Computed values

Calculations on Bi3AsSe6 (R3m, no. 160) (under biaxial strain of -1% in the (0001) plane) with r2SCAN+D3(BJ) yield an E_strained − E_unstrained of 1.651 meV per atom and an average in-plane normal stress (+ tensile, − compressive) of -0.978 GPa. With HSE06, we obtain for BaSrScNbO6 (Cm, no. 8) (under biaxial strain of -0.5% in the (001) plane) a calculated band gap of 4.41 eV. With HSE06, we obtain for NaLiTeO4 (I-4, no. 82) (+2.4% uniaxial deformation along [110]) a density of 3.167 g/cc, an average nearest-neighbor distance ⟨d_NN⟩ of 1.916 Å, a shortest bond length from Te to its first coordination sphere of 1.811 Å, a longest Te bond length in the first coordination shell of 1.812 Å and an average strain perpendicular to the loading direction of -1.023 %. Calculations on YAlF6 (Fm-3m) with r2SCAN (remark: doubtful) yield a directional harmonic mean hole mass ⟨1/m_h*⟩⁻¹ of 3.872 m_0.